Simulation summary

Task: estimate the RPBE-D3//r2SCAN+rVV10 result for HfCp(NMe2)3 adsorbed on α-cristobalite SiO2(101) with 2.4 OSiMe3 and 2.4 OH per nm² (not dissociated, surface concentration 0.61E14 cm-2) (remark: not checked against measurements; distant slab atoms move, so it may depend on the cell's size; one of several forms of this termination).
Answer: adsorption energy (negative if bound) -0.71 eV

Task: estimate the r2SCAN+rVV10 result for rock salt Ga0.75Sc0.25N with O on 12.5% of the anion sites and compensating vacancies on 4.17% of the cation sites (stress-free, one quasi-random Ga34Sc12N42O6 cell).
Answer: average Bader charge per Ga atom 1.73 e, average Bader charge per Sc atom 1.95 e, average Bader charge per N atom -1.76 e and average Bader charge per O atom -1.39 e

Q: What does transition-state theory on ωB97M-V//PBE0-D3(BJ) give for the gas-phase reaction SnMe3(NMe2) → SnHMe3 + MeN=CH2 (remark: not checked against measurements)?
A: The log10(k∞/s⁻¹) at 200 °C is -15.2, the log10(k∞/s⁻¹) at 300 °C is -10.2 and the log10(k∞/s⁻¹) at 400 °C is -6.7.

Q: What does B3LYP-D4/C-PCM with no outer waters give for [SrF(OH)(H$_{2}$O)$_{6}$]⁰(aq) (distorted dodecahedral, singlet)?
A: The bond distance d(O–H) for the H with the most positive atomic charge is 0.970 Å, the zero-point vibrational energy (ZPVE) is 403.0 kJ/mol and the coordination number of Sr is 8.

Task: estimate the r2SCAN + Landauer transport result for the MnP-type NiSi (101) twin boundary with Si in place of Ni (number of solute atoms per unit GB area = 1.98 nm⁻²) (remark: this method missed its lab check on pure metals' clean boundaries; a lower structure may exist; may not be converged).
Answer: solute-induced increase in specific grain boundary resistance -0.32 fΩ m², resistance-area product 1.36 fΩ m², average probability of electron reflection 45.9 % and areal Landauer conductance 0.3380 ×10¹⁵ S/m²

Q: What does ωB97M-V//ωB97X-D3(BJ) give for the gas-phase dissociation Ge(O)Me⁺ → GeO⁺ + CH3 (remark: not checked against measurements)?
A: The energy of dissociation at 0 K is 3.17 eV.

Q: What does r2SCAN-D4/SMD//B3LYP-D4 give for the aqueous cleavage of the Si-Br bond of Si(SiH3)3-Br (a cluster model of silicon after a halogen's etch) by HO2⁻ (keeping its O-O bond) (3 further explicit waters, etchant at 1 mol/L, associative path) (remark: this method missed its lab check; no saddle was found, so a constrained structure stands in for it; in ωB97M-V/SMD it lies below a neighboring minimum, so is no barrier from that side)?
A: The G(TS1) − G(separated reactants) for Si–O formation at 25 °C is 24.8 kJ/mol.

Q: What does RPBE-D3//r2SCAN+rVV10 give for Br$_{2}$ adsorbed on Cl-terminated Si(100)-(2×1) with one Cl per dimer atom (not dissociated, surface concentration 0.85E14 cm-2) (remark: not checked against measurements)?
A: The adsorption energy (negative if bound) is -0.17 eV.

Q: What does HSE06-D3(BJ)//r2SCAN+rVV10 give for the reaction SiH2Cl2(g) → SiHCl2* + H* (dissociative adsorption) at the two atoms of one dimer (bare Ge and bare Ge) on clean Ge(001)-2x1 with its in-plane lattice constant changed by −1.5% (2.48 nm² surface cell) (remark: r2SCAN+rVV10 missed its lab check on barriers)?
A: The forward reaction barrier from the adsorbed state is 0.61 eV, the transition state energy with respect to the isolated reactants is 0.02 eV, the reverse activation barrier E$_{a}$(rev) is 1.83 eV and the overall reaction barrier, maximum energy rise from any state to a subsequent state is 0.61 eV.

Q: What does r2SCAN give for an O atom (bonded to 2 In and 1 Ga; 2.85 Å from the defect) at an O vacancy holding one H (charge +1; as H on metal; the missing O was bonded to 3 In and 1 Zn; nearest metals In at 1.9 Å, Zn at 2.0 Å, In at 2.5 Å, In at 3.1 Å and Zn at 3.5 Å) in amorphous In-Ga-Zn oxide (In:Ga:Zn = 4:2:3) (remark: not checked against measurements; a learned potential made the glass; without the cell's charged background, about 0.2 eV higher per unit of positive charge; with the core hole its sign may differ)?
A: The initial-state O 1s binding energy relative to the average for oxygen in the defect-free film is 0.42 eV and the initial-state chemical shift of the O 1s XPS binding energy from the same atom's defect-free value is 0.28 eV.

Task: estimate the rev-vdW-DF2 result for CH$_{3}$C(CH$_{2}$)N(ads) → CH$_{3}$C(CH)N(ads) + H(ads) on Si-terminated Mo$_{3}$Si(110) (remark: not checked against measurements).
Answer: reaction energy E$_{rxn}$, non-interacting separate adsorbates 0.11 eV

Q: What does r2SCAN+rVV10 give for 1,4-di-tert-butyl-1,4-diazabutadiene adsorbed on hydroxylated α-Al2O3(0001), with 15.3 bridging OH per nm² (not dissociated, surface concentration 0.73E14 cm-2)?
A: The adsorption-induced deformation energy of the surface is 0.04 eV, the adsorbate preparation energy is 0.09 eV, the interaction energy of the deformed adsorbate and surface is -1.01 eV and the adsorption energy contribution from nonlocal vdW correlation is -0.59 eV.

Task: estimate the r2SCAN result for an O atom (bonded to 1 In, 1 Ga and 2 Zn; 2.84 Å from the defect) at an O vacancy holding one H (charge +1; as H on metal; the missing O was bonded to 1 In and 3 Zn; nearest metals Zn at 1.9 Å, Zn at 2.0 Å, In at 2.0 Å, Zn at 2.8 Å and Zn at 3.3 Å) in amorphous InGaZnO4 (remark: such values missed their lab check; a learned potential made the glass; includes a lasting rearrangement of the glass).
Answer: C_Q(¹⁷O) 2.36 MHz and EFG asymmetry parameter η 0.76

Task: estimate the r2SCAN result for a Ga atom (bonded to 4 O; 3.64 Å from the defect) at interstitial H (charge +1; as a hydroxyl; nearest metals In at 2.7 Å, In at 2.7 Å, In at 2.8 Å, In at 3.2 Å and Ga at 3.4 Å) in amorphous InGaZnO_x (In/Ga/Zn molar ratio 2/1/1) (remark: not checked against measurements; a learned potential made the glass; without the cell's charged background, about 0.2 eV higher per unit of positive charge; with the core hole its sign may differ).
Answer: initial-state Ga 1s binding energy relative to the average for gallium in the defect-free film 0.02 eV and initial-state chemical shift of the Ga 1s XPS binding energy from the same atom's defect-free value 0.12 eV

Task: estimate the optB88-vdW//r2SCAN+rVV10 result for MoCl5 adsorbed on a full inhibitor layer of bis(dimethylamino)dimethylsilane (bound by SiMe2(NMe2)2 + H* → SiC4H12N* + C2H7N; 1.4 per nm²) on Cu$_{2}$O(100) with a bridging OH density of 5.6 nm⁻², as a model of the native oxide on Cu (1.43 nm² supercell) (remark: not checked against measurements).
Answer: molecular ΔE$_{ads}$ (negative for binding) -1.80 eV

Task: estimate the HSE06 on r2SCAN+rVV10 geometries result for In/Nb co-doped tetragonal Hf$_{0.5}$Zr$_{0.5}$O$_{2}$ (P42/nmc) with 12.5% In and 12.5% Nb on the cation sites (stress-free, Hf$_{12}$Zr$_{12}$In$_{4}$Nb$_{4}$O$_{64}$ SQS supercell, one configuration) (remark: not checked against measurements).
Answer: calculated band-gap energy (counting any defect levels) 4.8 eV

Task: estimate the ωB97M-V//ωB97X-D3(BJ) result for the gas-phase dissociative ionization e⁻ + HfCl2(OiPr) → HfCl2⁺ + OiPr + 2 e⁻ (remark: not checked against measurements).
Answer: 0 K thermochemical limit for the reaction 12.85 eV

Q: What does B2GP-PLYP-D3(BJ)//ωB97X-D3(BJ) give for the gas-phase dissociative electron attachment e⁻ + Si(OMe)3(OPh) → Si(OMe)2(OPh)⁻ + OCH3 (remark: not checked against measurements)?
A: The 0 K thermochemical limit for the reaction is 3.57 eV.

Q: What does r2SCAN + T-matrix and Boltzmann transport give for a substitutional Pd impurity in cubic diamond (C) (defect charge +1, spin moment 1 μ$_{B}$, phonon-electron scattering not included) (remark: this method missed its lab check on dopants that give free carriers; leaves out scattering by the defect's spin or reorientation; rough, as its spin state depends on the k-points)?
A: The lattice thermal conductivity at 300 K for a defect concentration of 1 × 10¹⁷ cm⁻³ is 2310 W/m-K, the lattice component of the thermal conductivity at 300 K with 1 × 10¹⁸ defects per cm³ is 2120 W/m-K, the lattice thermal conductivity at 300 K for a defect concentration of 1 × 10¹⁹ cm⁻³ is 1350 W/m-K and the lattice thermal conductivity at 300 K for a defect concentration of 1 × 10²⁰ cm⁻³ is 404 W/m-K.

Q: What does r2SCAN ΔSCF on r2SCAN+rVV10 geometries give for a C atom (bonded to H and 2 C, and to 2 Ir of the surface) of intact adsorbed (1,3-cyclohexadiene)(methylcyclopentadienyl)iridium on pristine Ir(111) (adsorption density 0.98 nm⁻²) (remark: not checked against measurements; partly dissociated, with a bond stretched by over 18%)?
A: The core-level C 1s binding-energy shift (relative to C bonded to H, 2 C and Ir in gaseous Ir(MeCp)(chd), 1.42, 1.43 and 2.27 Å from its heavy neighbours, after adding the adsorbate-free surface's work function) is 0.29 eV, the initial-state part of the C 1s shift (relative to C bonded to H, 2 C and Ir in gaseous Ir(MeCp)(chd), 1.42, 1.43 and 2.27 Å from its heavy neighbours, after adding the adsorbate-free surface's work function) is 2.86 eV and the final-state (screening) part of the C 1s shift (relative to C bonded to H, 2 C and Ir in gaseous Ir(MeCp)(chd), 1.42, 1.43 and 2.27 Å from its heavy neighbours, after adding the adsorbate-free surface's work function) is -2.57 eV.

Task: estimate the CCSD(T)//ωB97X-D3(BJ) result for the process TiF(NH$_{3}$)(g) + e⁻ → Ti(NH$_{3}$)(g) + F⁺(g) + 2e⁻ (remark: not checked against measurements; a ground state's spin is unsure).
Answer: 0 K thermochemical limit for the reaction 23.34 eV

Task: estimate the HSE06 result for a complex of a C-site vacancy and substitutional Mg on the Si site in 4H-SiC in P6$_{3}$mc (4H polytype, charge +1, spin 1/2, on the hexagonal site of Si and the quasi-cubic site of C, about C1 symmetry, nucleus: C with 4 Si at 1.88 to 1.89 Å, 2.91 Å from the atom with the most spin, the highest in isotropic coupling's size of 3 such).
Answer: smallest-magnitude principal value of the ¹³C hyperfine tensor 7.03 MHz, A(¹³C) principal value (second largest in magnitude) 7.26 MHz, ¹³C hyperfine principal value A$_{zz}$ (largest in magnitude) 25.1 MHz and core spin-polarisation contribution to the ¹³C Fermi contact term -6.40 MHz

Task: estimate the LAK on r2SCAN geometries result for a Zn atom (bonded to 4 O; 2.62 Å from the defect) at an O vacancy holding one H (charge -1; as H on metal; the missing O was bonded to 2 Ga and 2 Zn; nearest metals Ga at 1.8 Å, Zn at 2.6 Å, Zn at 2.8 Å, Zn at 3.3 Å and Zn at 3.4 Å) in amorphous ternary oxide containing gallium and zinc in a mole ratio of 1 to 2 (remark: such values missed their lab check; a learned potential made the glass; metals trap two of the electrons, and in HSE06 such forms are almost never as stable as charge +1; includes a lasting rearrangement of the glass; the sign means little, as η is near 1).
Answer: ⁶⁷Zn quadrupole coupling constant (C_Q) 24.9 MHz

Q: What does r2SCAN+rVV10 give for the reaction Si-O + NH3 → Si-NH2 + H-O of one molecule with one Si-O bond in amorphous SiOCN with 11% H (modelled as Si40O40N18C10H14) (at one 1.68 Å bond picked for a low transition state, with the attacked Si bonded to 2 O, 1 N and 1 C, and the leaving O to 2 Si at an angle of 153° to the bond, before the molecule comes) (remark: the glass is a bond-switching model)?
A: The Bader charge on the attacked Si atom is 3.04 e and the Bader charge on the leaving O atom is -1.63 e.

Q: What does harmonic transition-state theory on r2SCAN+rVV10//rev-vdW-DF2 give for the reaction chain-C6* → CCCC* + C2* on Si-terminated tetragonal MoSi2(112) (chain-C6: a chain of bare carbon atoms) (remark: the same calculation in rev-vdW-DF2 missed its lab check on barriers)?
A: The log10(k$_{f}$/s⁻¹) at 200 °C is -11.8, the log10(k$_{f}$/s⁻¹) at 300 °C is -7.2, the log10(k$_{f}$/s⁻¹) at 400 °C is -4.0 and the log10 of the reverse rate constant in s⁻¹ at 300 °C, per site at unit coverages is 3.3.

Task: estimate the r2SCAN + SOC + Boltzmann transport with a constant relaxation time result for tetragonal SrNi$_{4}$Sn$_{2}$ in I4/mcm (crystal structure from r2SCAN) (remark: the same calculation in r2SCAN missed its lab check on Hall coefficients for a constant mean free path).
Answer: normal Hall coefficient at 295 K (low field along a, negative for n-type conduction) -0.988 ×10⁻¹⁰ m³/C, normal Hall coefficient at 295 K in a weak magnetic field parallel to c (negative for n-type conduction) -2.41 ×10⁻¹⁰ m³/C and ordinary ⟨R$_{H}$⟩ (295 K, B → 0, orientation average) -1.46 ×10⁻¹⁰ m³/C

Task: estimate the r2SCAN+rVV10 result for a shorted capacitor of polar (Pca21) Hf0.5Zr0.5O2 (001) between Ti-ended TiN(111) electrodes (8 cation planes thick, ordered alloy, rock-salt TiN strained to fit the film, abrupt single-domain model, polarization counted from cubic fluorite) (remark: not checked against measurements; the film became distorted at an interface).
Answer: through-thickness electric field in the film (positive along P, negative against it) -1.9 MV/cm

Task: estimate the HSE06 on r2SCAN+rVV10 geometries result for polar orthorhombic (Pca21) HfO2 with Ce on 6.25% of the cation sites (clamped to the polar phase's (111) plane at +3% biaxial strain, in its own lowest orientation, one quasi-random Hf30Ce2O64 cell) (remark: not checked against measurements).
Answer: energy relative to the polar orthorhombic Pca2_1 film 0.0 meV per formula unit

Task: estimate the ωB97X-D3(BJ) result for gaseous GaMe2F (name: fluorodimethylgallium).
Answer: r(Ga-C) (center to ligand) 1.951 Å, d(Ga–F) 1.780 Å, ∠C–Ga–C 135 deg and C–Ga–F angle 112 deg

Task: estimate the r2SCAN result for the perfect dislocation of 60° character in cubic BAs in F-43m (Burgers vector 1/2⟨110⟩, line along ⟨110⟩, glide plane (111), core structure: glide set, with a 5/7 ring and a single period, dipole array with cores 17 Å apart) (remark: not checked against measurements; the cell has little or no gap, so it may not be converged).
Answer: minimum bond angle at the B core 97 deg and max. bond angle, B dislocation core 141 deg

Q: What does r2SCAN give for In at the Σ11 (332)[1-10] symmetric tilt grain boundary in bcc Mo (0.93 nm² per solute atom) (remark: not checked against measurements)?
A: The E(solute at its as-cleaved free-surface site) − E(solute on a substitutional site in bulk Mo) is -1.87 eV.

Q: What does r2SCAN+rVV10 with HSE06 band edges give for Ta in an interstitial position in 3R-MoS$_{2}$ (remark: a lower state may be missing; spin-orbit coupling matters here, and is left out; less sure for a partly filled d or f shell; a charge may not be stable)?
A: The (2+/1+) defect level above the top of the valence band is 0.64 eV and the (2+/1+) defect level below the bottom of the conduction band is 0.79 eV.